First-principles data

| Compound | Space group | Method | Result |
|---|---|---|---|
| C15H9N | Fdd2 | DFT-r2SCAN | r²SCAN bandgap excluding SOC 2.34 eV |
| PdAuZnAl | P4mm | DFT-r2SCAN | d_NN(Pd–Al) 2.60 Å; d_NN(Pd–Zn) 2.68 Å; d_NN(Au–Al) 2.73 Å |
| Zr2AuZn2 | P4/mbm | DFT-r2SCAN | average interband ε₂ between 800 and 2500 nm 29 |
| ZrCoCuIn | F-43m | DFT-r2SCAN | interband contribution to ε_2 at 3 eV 14; interband contribution to ε_2 at 5 eV 11 |
| RbLaSi(CN2)4 | I-4 | DFT-r2SCAN | electron effective mass 7.30 m_e |
| In5Sn2Bi | Pbam | DFT-r2SCAN | DOS at the Fermi level 0.41 per eV per atom |
| Sr3Mg2Ag7 | R-3m | DFT-r2SCAN | bulk resistivity times mean free path along the axis where the product is largest 22.6 ×10⁻¹⁶ Ω m² |
| Ge3Si | P-4m2 | DFT-r2SCAN | average partial charge on germanium by Bader partitioning -0.11 e; average partial charge on silicon by Bader partitioning 0.33 e |
| Cs3Sc2Br9 | P63/mmc | r2SCAN+rVV10 | volume per atom 34.1 Å³/atom |
| ScNi2Sb2 | P4/nmm | DFT-r2SCAN | interband contribution to ε_2 at 0.5 eV 42; interband contribution to ε_2 at 0.75 eV 25; interband contribution to ε_2 at 1 eV 29; interband contribution to ε_2 at 1.25 eV 28; interband contribution to ε_2 at 1.5 eV 28; interband contribution to ε_2 at 2 eV 17 |
| Cd(NH3)2B6O10N2H6 | Fdd2 | DFT-HSE06 | computed E_g (direct) 6.14 eV; computed E_g (with SOC) 6.14 eV |
| MgZn2Ga2 | I4/mmm | DFT-r2SCAN | shear modulus 35.5 GPa; Young modulus 91.1 GPa; Poisson's ratio 0.28; mass per unit volume 5.65 g/cc; inverse volume compressibility 69.5 GPa; A^U 0.95 |